DFT results

## AlBN2 (space group Amm2, no. 38)
HSE06@PBE results
computed smallest direct gap: 4.545 eV

## TeBr2 (space group P42/mnm), at 2 GPa
r²SCAN+D3(BJ) results
mean electron effective mass: 0.37 electron masses

## InAl7P5As3 (space group Cm), on the lattice of InGa7P5As3
PBE results
mean electron effective mass: 0.35 electron masses

## MoSSe (space group P3m1, no. 156)
PET-OMat-S+D3(BJ) (machine-learned potential) results
formation energy: -0.84 eV per atom

## AgAs2MnSr (space group I-4m2, no. 119)
r2SCAN results
formation energy: -0.69 eV per atom

## WTaTe4 (space group P-6m2), -1.5% biaxial strain in the (0001) plane
rev-vdW-DF2 results
density of states within about 0.2 eV of the Fermi level: 0.604 states/eV per atom
energy relative to the unstrained cell: 5.655 meV/atom
mean in-plane stress, positive in tension: -2.250 GPa

## Ta6O13 (space group C2/m), +1.6% biaxial strain in the (001) plane
SevenNet-0 (machine-learned potential) results
volume: 13.8 Å³ per atom

## LaLuAl2O6 (space group I-42m), +2% biaxial strain in the (001) plane
MACE-MPA-0 (machine-learned potential) results
volume: 10.9 Å³ per atom